Formula	Functional	Remark	Ea relative to separately adsorbed reactants [eV]
the reaction N2H4* + F* → NH2NH* + HF* on Mo(111)	RPBE//rev-vdW-DF2	a lower minimum lies just before the saddle	0.73